zirconium titanium tungsten telluride (ZrTiWTe6) in P-31c by LDA (remark: doubtful: it includes the strain energy of another functional's geometry) -> energy relative to the P312 order -0.526 meV/atom
LaPtSbO6 in P-31m by AM05 (remark: doubtful: it includes the strain energy of another functional's geometry) -> energy relative to the P312 order 48.39 meV/atom
YZrSbO6 in P-31m by PBEsol -> energy relative to the P312 order 5.626 meV/atom
NaLiCuF6 in P-31c by r2SCAN (remark: doubtful: it includes the strain energy of another functional's geometry) -> energy relative to the P312 order -0.850 meV/atom